Compound  Space group  System  Functional  Result
manganese disulphide  P-1  free-standing 2D crystal, 2-layer  r2SCAN  theoretical lowest direct band-gap energy E_dir 0.631 eV
Ge2MnNi2(001)  Cmcm  t_film = 5.0 Å  PBE  electronic density of states near the Fermi level (within about 0.2 eV) 1.005 states/eV per atom; degree of spin polarisation around E_F -34.19 %; maximum atom-resolved spin moment 3.291 Bohr magnetons
ZrNi4As2  P42/mnm  -  PW91  theoretical E_gap 0.00 eV
ordered Hf0.5Ti0.5Se2(110)  I4_1/amd  t_film = 9.3 Å  LDA  electron affinity (EA) 5.38 eV